Computed values

Formula & Symmetry & Case & Theory & Remark & Result \\
\hline
Ca2Au3Al4Si2 & Cmmm & (110) surface, 12.2 Å film & vdW-DF-cx & doubtful & density of states within about 0.2 eV of the Fermi level 0.381 states/eV per atom \\
LuZnSn2 & - & (100) film, about 8 Å thick, with Sc for the outermost Lu & DFT (PBEsol) & - & density of states within about 0.2 eV of the Fermi level 0.666 states/eV per atom \\
Ni2AuGa & - & (100) film, about 9 Å thick (on the ordered crystal's own axes), with Co for the outermost Ni & r2SCAN meta-GGA & - & density of states within about 0.2 eV of the Fermi level 0.518 states/eV per atom; spin polarisation near the Fermi level -15.06 %; largest spin moment on one atom 1.835 μB \\
(11-20) Sn$_3$Rh$_2$ surface & P6$_3$/mmc & 8.3 Å slab & vdW-DF3-opt1 & - & density of states within about 0.2 eV of the Fermi level 0.603 states/eV per atom \\
(110) Rh$_4$Mo surface & I4/m & 4.3 Å slab & DFT (PBEsol) & - & density of states within about 0.2 eV of the Fermi level 1.961 states/eV per atom \\
Ru & R-3m & (11-20) surface, 5.4 Å film & DFT (PBEsol) & - & density of states within about 0.2 eV of the Fermi level 1.217 states/eV per atom \\
Al$_6$Cu$_2$CoRh & P3m1 & - & vdW-DF3-opt2 & - & density of states within about 0.2 eV of the Fermi level 0.312 states/eV per atom \\
Sc4PdZnGa2 & R-3m & - & HSE06 hybrid DFT & - & density of states within about 0.2 eV of the Fermi level 0.346 states/eV per atom \\
MgMnRhPt & - & (110) film, about 9 Å thick, with Li for the outermost Mg & HISS & doubtful & density of states within about 0.2 eV of the Fermi level 0.198 states/eV per atom \\
(100) HfGe$_2$BiO$_8$ surface & I-4m2 & 10.2 Å slab & r2SCAN meta-GGA & - & density of states within about 0.2 eV of the Fermi level 0.199 states/eV per atom \\
AlGa$_2$Mg$_3$ & - & thin (010)-oriented layer, t$_{film}$ ≈ 7 Å, surface ∥ parent {001}_tet & HSE06 hybrid DFT & - & density of states within about 0.2 eV of the Fermi level 0.358 states/eV per atom \\
NbIr5Ga4 & P4/mmm & - & DFT (PBEsol) & - & density of states within about 0.2 eV of the Fermi level 0.289 states/eV per atom; shear modulus (Hill average) 94.33 GPa; Young's modulus (Hill average) 251.9 GPa; elastic constant C11 427.0 GPa; elastic constant C12 140.9 GPa; elastic constant C13 214.5 GPa \\
AgPdSc$_2$ & P4/mmm & - & DFT (PBEsol) & - & density of states within about 0.2 eV of the Fermi level 0.848 states/eV per atom; mean Fermi velocity 4.516 10⁵ m/s; shear modulus (Hill average) 32.09 GPa; Young's modulus (Hill average) 87.41 GPa; elastic constant C11 133.3 GPa; elastic constant C12 91.65 GPa \\
(110) GaCuY$_2$ surface & Fm-3m & 4.9 Å slab & r²SCAN+SOC & - & density of states within about 0.2 eV of the Fermi level 0.825 states/eV per atom \\
(100) ZrSi$_2$ surface & Cmcm & 5.5 Å slab & r2SCAN meta-GGA & - & density of states within about 0.2 eV of the Fermi level 0.740 states/eV per atom \\
AlAgCo$_2$ & P3m1 & - & v2-sregTM & - & density of states within about 0.2 eV of the Fermi level 0.640 states/eV per atom; mean Fermi velocity 3.438 10⁵ m/s; spin polarisation near the Fermi level -45.45 %; largest spin moment on one atom 1.895 μB \\
Mg8Au3Bi2 & Cmmm & (010) surface, 21.9 Å film & r2SCAN meta-GGA & - & density of states within about 0.2 eV of the Fermi level 0.267 states/eV per atom \\
blue gold (In$_2$Au) & - & (311) surface plane, 5.9 Å slab & DFT-LDA & - & density of states within about 0.2 eV of the Fermi level 0.567 states/eV per atom \\
TiIrCuAl & F-43m & - & vdW-DF-cx & - & density of states within about 0.2 eV of the Fermi level 0.816 states/eV per atom; mean Fermi velocity 2.796 10⁵ m/s \\
TiTa8 & I4/mmm & (100) surface, 4.9 Å film & HSE06 hybrid DFT & doubtful & density of states within about 0.2 eV of the Fermi level 0.699 states/eV per atom \\
(001) Ta$_2$Cr$_2$C$_3$ surface & C2/m & 9.7 Å slab & BEEF-vdW & - & density of states within about 0.2 eV of the Fermi level 0.553 states/eV per atom; spin polarisation near the Fermi level -14.70 %; largest spin moment on one atom 1.021 μB \\
VCr2Pt8 & Immm & (001) surface, 5.8 Å film & PBEsol+SOC & - & density of states within about 0.2 eV of the Fermi level 0.895 states/eV per atom; largest spin moment on one atom 3.079 μB; largest orbital moment on one atom, in size 0.034 μB \\
VTa2NbC4 & R-3m & - & HSE06 hybrid DFT & - & density of states within about 0.2 eV of the Fermi level 0.313 states/eV per atom \\
CoPtGe4 & R-3m & - & r²SCAN+rVV10 & - & density of states within about 0.2 eV of the Fermi level 0.232 states/eV per atom \\
(001) Co$_3$Nb surface & Pmmn & 9.0 Å slab & DFT (PBEsol) & - & density of states within about 0.2 eV of the Fermi level 1.269 states/eV per atom; spin polarisation near the Fermi level -31.90 %; largest spin moment on one atom 1.369 μB \\
Al$_2$SrBa & Cmcm & - & DFT (PBEsol) & - & density of states within about 0.2 eV of the Fermi level 0.683 states/eV per atom \\
TlSr & - & thin (110)-oriented layer, thickness t ≈ 8 Å & WC & - & density of states within about 0.2 eV of the Fermi level 0.868 states/eV per atom \\
MgZrNi2 & Amm2 & (010) surface, 6.7 Å film & r²SCAN+rVV10 & - & density of states within about 0.2 eV of the Fermi level 0.879 states/eV per atom \\
(001) PtEuGe surface & P2$_1$3 & 9.7 Å slab & HISS & - & density of states within about 0.2 eV of the Fermi level 0.323 states/eV per atom; spin polarisation near the Fermi level 15.43 %; largest spin moment on one atom 6.981 μB \\
Nb2Se3 & P3m1 & - & rMS-RPBEl & - & density of states within about 0.2 eV of the Fermi level 0.457 states/eV per atom \\
(11-20) TiHfN$_2$ surface & P6$_3$/mmc & 6.1 Å slab & r2SCAN meta-GGA & - & density of states within about 0.2 eV of the Fermi level 0.308 states/eV per atom \\
(11-20) Al$_6$Cu$_2$AgNi surface & P3m1 & 8.3 Å slab & DFT-LDA & - & density of states within about 0.2 eV of the Fermi level 0.259 states/eV per atom \\